PbGeO$_{2}$ in P4/nmm by rVV10 => mass density 7.153 g/cm³, average nearest-neighbour interatomic distance 2.202 angstrom, cell parameter a 3.856 angstrom, c-axis length 9.738 angstrom, average Pb-site bond length (4 nearest neighbors) 2.319 angstrom
PdAu in R-3m, +1.6% biaxial strain in the (0001) plane by PBEsol => average DOS within approximately ±0.2 eV of the Fermi level 0.668 states/eV per atom, average v$_{F}$ 4.894 10⁵ m/s, strain energy 6.392 meV/atom, average in-plane normal stress (+ tensile, − compressive) 3.919 GPa
WRu$_{3}$O$_{8}$ in P2/m by WC => average DOS within approximately ±0.4 eV of the Fermi level 0.639 states/eV per atom
Ba2MnHgS4 in P4/mmm, +4.5% shear strain between [100] and [001] by optB86b-vdW => magnetic moment per atom 0.53 μ_B/atom
GaAlP2 in R3m by PBEsol => directionally averaged hole effective mass (harmonic mean) 0.262 m_0
TiSnSSe$_{3}$, free-standing 2D crystal, +1% uniaxial strain along a shortest lattice vector by PBE => lowest optical-branch frequency at the BZ center (negative for an imaginary mode) 52.79 1/cm
vacancy-ordered double perovskite Rb$_{2}$PtBr$_{6}$, on the lattice of K2PtBr6 by PBE => average nearest-neighbour interatomic distance 2.776 angstrom, average Rb-site bond length (12 nearest neighbors) 3.739 angstrom
Hf2RuVO8 in Cmm2 by MACE-MPA-0 (machine-learned potential) => bulk modulus 198 GPa